First-principles data

compound & symmetry & system & method & result \\
\hline
monoclinic HfZrV$_{10}$ & C2/m & +1.6% biaxial strain in the (001) plane & PBEsol+DMFT & largest lasting moment of a d shell in the paramagnet 0.760 μB; largest instantaneous moment of a d shell 2.056 μB; mass enhancement of the quasiparticles 1.443 \\
cubic CoV & Pm$\bar{3}$m & - & PBEsol+DMFT & largest lasting moment of a d shell in the paramagnet 0.828 μB; largest instantaneous moment of a d shell 1.988 μB; mass enhancement of the quasiparticles 2.251 \\
trigonal ZrPd$_{2}$O$_{6}$ & P$\bar{3}$1m & - & PBEsol+DMFT & largest lasting moment of a d shell in the paramagnet 0.000 μB; largest instantaneous moment of a d shell 1.100 μB \\
delafossite CuAlO$_{2}$ & R$\bar{3}$m & -1% uniaxial strain along [0001] & PBEsol+DMFT & largest lasting moment of a d shell in the paramagnet 0.000 μB; largest instantaneous moment of a d shell 0.369 μB \\
hexagonal Mn3Ge & P63/mmc & +2.4% biaxial strain in the (11-20) plane, other dimensions held & PBEsol+DMFT & largest lasting moment of a d shell in the paramagnet 3.328 μB; largest instantaneous moment of a d shell 3.538 μB \\
orthorhombic YMnFeAl$_{2}$C & Pmmm & - & PBEsol+DMFT & largest lasting moment of a d shell in the paramagnet 0.595 μB; largest instantaneous moment of a d shell 1.958 μB; mass enhancement of the quasiparticles 1.575 \\
orthorhombic In$_{2}$Sc$_{2}$Ni & Fmmm & - & PBEsol+DMFT & largest lasting moment of a d shell in the paramagnet 0.046 μB; largest instantaneous moment of a d shell 1.023 μB; mass enhancement of the quasiparticles 1.052 \\
tetragonal ScTiP & P4/nmm & - & PBEsol+DMFT & largest lasting moment of a d shell in the paramagnet 0.209 μB; largest instantaneous moment of a d shell 1.650 μB; mass enhancement of the quasiparticles 1.128 \\
hexagonal ScTi & P$\bar{6}$m2 & 1 + 1 superlattice & PBEsol+DMFT & largest lasting moment of a d shell in the paramagnet 0.255 μB; largest instantaneous moment of a d shell 1.695 μB; mass enhancement of the quasiparticles 1.142 \\
cubic perovskite SrFeO3 & Pm-3m & +4.5% uniaxial strain along [001], other dimensions held & PBEsol+DMFT & largest lasting moment of a d shell in the paramagnet 3.761 μB; largest instantaneous moment of a d shell 3.921 μB \\
tetragonal Ba$_{2}$CoAgC & P4/mmm & - & PBEsol+DMFT & largest lasting moment of a d shell in the paramagnet 1.262 μB; largest instantaneous moment of a d shell 1.765 μB \\
YRhIn2 & Cmcm & +0.8% biaxial strain in the (100) plane & PBEsol+DMFT & largest lasting moment of a d shell in the paramagnet 0.000 μB; largest instantaneous moment of a d shell 1.148 μB; mass enhancement of the quasiparticles 1.025 \\
orthorhombic WRu$_{2}$Cu & Pmmm & - & PBEsol+DMFT & largest lasting moment of a d shell in the paramagnet 0.086 μB; largest instantaneous moment of a d shell 1.515 μB; mass enhancement of the quasiparticles 1.141 \\
tetragonal MnCo$_{5}$As & P4/mmm & - & PBEsol+DMFT & largest lasting moment of a d shell in the paramagnet 1.238 μB; largest instantaneous moment of a d shell 2.390 μB; mass enhancement of the quasiparticles 1.931 \\
hexagonal V$_{2}$NSb & P6$_{3}$/mmc & - & PBEsol+DMFT & largest lasting moment of a d shell in the paramagnet 0.337 μB; largest instantaneous moment of a d shell 1.834 μB; mass enhancement of the quasiparticles 1.383 \\
orthorhombic Co$_{2}$Al$_{2}$SnSi & Imma & - & PBEsol+DMFT & largest lasting moment of a d shell in the paramagnet 0.280 μB; largest instantaneous moment of a d shell 1.338 μB; mass enhancement of the quasiparticles 1.510 \\
tetragonal Rb$_{2}$MnI$_{4}$ & I4/mmm & -0.75% biaxial strain in the (001) plane & PBEsol+DMFT & largest lasting moment of a d shell in the paramagnet 4.857 μB; largest instantaneous moment of a d shell 4.871 μB \\
MnNi & Pmma & on the lattice of MnPt & PBEsol+DMFT & largest lasting moment of a d shell in the paramagnet 3.851 μB; largest instantaneous moment of a d shell 3.947 μB \\
cubic IrRhCdGa & F$\bar{4}$3m & - & PBEsol+DMFT & largest lasting moment of a d shell in the paramagnet 0.047 μB; largest instantaneous moment of a d shell 1.135 μB; mass enhancement of the quasiparticles 1.067 \\
orthorhombic Ba$_{2}$Co$_{3}$IrAs$_{4}$ & C222 & - & PBEsol+DMFT & largest lasting moment of a d shell in the paramagnet 0.324 μB; largest instantaneous moment of a d shell 1.446 μB; mass enhancement of the quasiparticles 1.380 \\
tetragonal Ti$_{3}$W$_{2}$Ru & P4/mmm & - & PBEsol+DMFT & largest lasting moment of a d shell in the paramagnet 0.137 μB; largest instantaneous moment of a d shell 1.596 μB; mass enhancement of the quasiparticles 1.076 \\
HfRuP & P-62m & - & PBEsol+DMFT & largest lasting moment of a d shell in the paramagnet 0.089 μB; largest instantaneous moment of a d shell 1.468 μB; mass enhancement of the quasiparticles 1.077 \\
orthorhombic Ca$_{2}$Mn$_{3}$AgGe$_{4}$ & C222 & - & PBEsol+DMFT & largest lasting moment of a d shell in the paramagnet 3.464 μB; largest instantaneous moment of a d shell 3.620 μB \\
tetragonal SrMn$_{2}$Sn$_{2}$ & I4/mmm & - & PBEsol+DMFT & largest lasting moment of a d shell in the paramagnet 3.466 μB; largest instantaneous moment of a d shell 3.613 μB \\